Computed values

Calculations on La2O3(01-11) (P-3m1) with a WC(10-10) (P-6m2) overlayer, lattice match 3 with r2SCAN+rVV10 with HSE06 band edges (remark: this method failed a lab check: a barrier's change between two metals on one substrate) yield an electron Schottky barrier of 2.91 eV and a hole Schottky barrier of 2.37 eV. Calculations on TiN(100) (Fm-3m)/Ba2ZnN2(001) (I4/mmm) with r2SCAN+rVV10 (remark: this method failed a lab check: work of separation) yield a W_sep of 1.45 J m-2. Calculations on Fm-3m Ag(100) on I-42m Cu2HgSiTe4(001) with r2SCAN+rVV10 with HSE06 band edges (remark: this method failed a lab check: a barrier's change between two metals on one substrate) yield an electron Schottky barrier of 0.0272 eV and a hole Schottky barrier of 0.666 eV. Calculations on NbIr3(111) (Pm-3m)/Cu(111) (Fm-3m), lattice match 3 with r2SCAN+rVV10 yield a W_sep of 3.82 J m-2, a shortest interfacial contact distance of 2.47 Å and a Φ(NbIr3) − Φ(Cu) of 0.497 eV. With r2SCAN+rVV10 with HSE06 band edges, we obtain for a NdSF(001) (P4/nmm)/La2Si2O7(001) (P2_1/c) junction (remark: 4f levels left out) a ΔE_v (NdSF relative to La2Si2O7) of 1.45 eV and a ΔE_c (NdSF relative to La2Si2O7) of -3.44 eV. With r²SCAN, we obtain for Cr3Mo on an amorphous Al2O3 substrate (remark: a learned potential made the glass; this method failed a lab check: effective work function on HfO₂) an effective workfunction Φ_eff of 4.06 eV. Calculations on LiOH(001) (P4/nmm) with a Ni2Si(001) (Pnma) overlayer with r2SCAN+rVV10 with HSE06 band edges (remark: this method failed a lab check: a barrier's change between two metals on one substrate) yield an electron Schottky barrier of 2.12 eV and a hole Schottky barrier of 4.07 eV. Calculations on Nb2O5(100) (C2/c) with a Nb2AlC(0001) (P6_3/mmc) overlayer with r2SCAN+rVV10 with HSE06 band edges (remark: this method failed a lab check: a barrier's change between two metals on one substrate) yield an electron Schottky barrier of 0.698 eV and a hole Schottky barrier of 3.41 eV. Calculations on NaLuS2(10-14) (R-3m) with a SrPd2(100) (Fd-3m) overlayer with r2SCAN+rVV10 with HSE06 band edges (remark: this method failed a lab check: a barrier's change between two metals on one substrate) yield an electron Schottky barrier of 0.655 eV and a hole Schottky barrier of 2.59 eV. With HSE06 + spin-orbit coupling, we obtain for the junction between Ga0.6875Al0.3125As and In0.1875Ga0.8125As0.75P0.25 on GaAs(001) a ΔE_c (In0.1875Ga0.8125As0.75P0.25 relative to Ga0.6875Al0.3125As) of -0.298 eV, a ΔE_v (Ga0.6875Al0.3125As relative to In0.1875Ga0.8125As0.75P0.25) of -0.106 eV, a calculated bandgap of Ga0.6875Al0.3125As of 1.72 eV and a calculated bandgap of In0.1875Ga0.8125As0.75P0.25 of 1.31 eV. With r2SCAN+rVV10, we obtain for SrZnF4(101) (I4_1/a)/MoS2(0001) (P6_3/mmc) a W_sep of 0.305 J m-2, a shortest interfacial contact distance of 2.63 Å and an interface dipole of 0.919 eV. Calculations on P42/n Zr3Ge(110) on R-3m B13C2(01-12) with r2SCAN+rVV10 yield a W_sep of 5.09 J m-2, a shortest interfacial contact distance of 2.23 Å and a Φ(Zr3Ge) − Φ(B13C2) of -1.54 eV. Calculations on Nb2Se(001) (C2/m)/BeO(10-10) (P6_3mc) with r2SCAN+rVV10 (remark: this method failed a lab check: work of separation) yield a W_sep of 0.647 J m-2. Calculations on BaZnO2(10-10) (P3_121)/BaZnOS(110) (Cmcm), lattice match 2 with r2SCAN+rVV10 yield a W_sep of 1.96 J m-2, a shortest interfacial contact distance of 1.94 Å and an interface dipole of -2.37 eV. Calculations on CdI2 on SnSe2 with r2SCAN+rVV10 with HSE06 band edges yield a ΔE_c (CdI2 relative to SnSe2) of 1.48 eV. Calculations on P-3c1 Mg4Ta2O9(0001) on F-43m CdTe(111)B with r2SCAN+rVV10 with HSE06 band edges yield a ΔE_v (Mg4Ta2O9 relative to CdTe) of -2.90 eV and a ΔE_c (Mg4Ta2O9 relative to CdTe) of 1.70 eV. Calculations on monolayer WSe2 on IrTe2 with r2SCAN+rVV10 with HSE06 band edges (remark: this method failed a lab check: a barrier's change between two contacts, against spectra) yield an electron Schottky barrier of 1.21 eV and a hole Schottky barrier of 0.537 eV. With r2SCAN+rVV10, we obtain for MoS2(0001) (P6_3/mmc)/4H SiC(0001)A a shortest interfacial contact distance of 2.35 Å. With r2SCAN+rVV10, we obtain for AlB2(10-11) (P6/mmm)/Cu(110) (Fm-3m), lattice match 4 a W_sep of 2.64 J m-2, a shortest interfacial contact distance of 2.09 Å and a Φ(AlB2) − Φ(Cu) of -0.115 eV. Calculations on a Rb2PtS2(001) (Immm)/KF(100) (Fm-3m) junction with r2SCAN+rVV10 with HSE06 band edges yield a ΔE_v (Rb2PtS2 relative to KF) of 3.95 eV and a ΔE_c (Rb2PtS2 relative to KF) of -2.04 eV. With r2SCAN+rVV10, we obtain for V2AlC(0001) (P6_3/mmc)/TaN(11-20) (P-6m2) a W_sep of 4.88 J m-2, a shortest interfacial contact distance of 2.09 Å and a Φ(V2AlC) − Φ(TaN) of 0.170 eV. With r2SCAN+rVV10, we obtain for Si(110) (Fd-3m)/K2Pt(110) (Fm-3m), lattice match 2 a W_sep of 1.72 J m-2, a shortest interfacial contact distance of 2.36 Å and an interface dipole of 3.17 eV. With r2SCAN+rVV10 with HSE06 band edges, we obtain for I41/amd HfSiO4(110) on P4/nmm LaOF(001) a ΔE_v (HfSiO4 relative to LaOF) of -0.684 eV and a ΔE_c (HfSiO4 relative to LaOF) of 0.212 eV. Calculations on CoSi2(111) (Fm-3m)/Li2CeN2(0001) (P-3m1) with r2SCAN+rVV10 (remark: this method failed a lab check: work of separation) yield a W_sep of 2.01 J m-2. In experiments on Ni on ThO2, the work of adhesion is 1.1 J/m² (1473 K, solid metal, equilibrium particle profile). Calculations on Ni(001) in contact with ThO2(111) (fluorite type) with r2SCAN+rVV10 (remark: this method failed a lab check: a work of adhesion's change between two substrates) yield a W_sep of 1.57 J m-2, an effective work of adhesion min(W_sep, 2γ_metal) of 1.57 J m-2 and an equilibrium contact angle of 117 degrees. With r2SCAN+rVV10 with HSE06 band edges, we obtain for BiO2(100) (C2/c) with an Ag(111) (Fm-3m) overlayer (remark: this method failed a lab check: a barrier's change between two metals on one substrate) an electron Schottky barrier of 0.0738 eV and a hole Schottky barrier of 2.24 eV. Calculations on the junction between Ga0.75In0.25P and GaP0.875As0.125 on GaAs(001) with HSE06 + spin-orbit coupling yield a ΔE_c (GaP0.875As0.125 relative to Ga0.75In0.25P) of -0.164 eV, a ΔE_v (Ga0.75In0.25P relative to GaP0.875As0.125) of -0.140 eV, a calculated bandgap of Ga0.75In0.25P of 1.92 eV and a calculated bandgap of GaP0.875As0.125 of 1.61 eV. With r2SCAN+rVV10, we obtain for MgH2(101) (P4_2/mnm)/La2Si2O7(001) (P2_1/c) a W_sep of 1.19 J m-2, a shortest interfacial contact distance of 1.97 Å and an interface dipole of 0.898 eV. Calculations on GaGeTe on MoO3 with r2SCAN+rVV10 (remark: unreliable, as it has next to no gap) yield a binding energy per unit area of 13.5 meV/Å² and an interlayer distance of 3.13 Å. With r2SCAN+rVV10 with HSE06 band edges, we obtain for a SrTiN2(001) (P4/nmm)/Sr2TiO4(001) (I4/mmm) junction a ΔE_v (SrTiN2 relative to Sr2TiO4) of 1.87 eV and a ΔE_c (SrTiN2 relative to Sr2TiO4) of 0.256 eV. With r2SCAN+rVV10, we obtain for Te(10-10) (P3_121)/Zn2SnO4(010) (Imma) [spinel (110)] a W_sep of 0.759 J m-2, a shortest interfacial contact distance of 2.18 Å and an interface dipole of -0.0949 eV. Calculations on TaAl2 in I4_1/amd with r²SCAN yield a mean atomic volume of 15.9 Å^3/atom.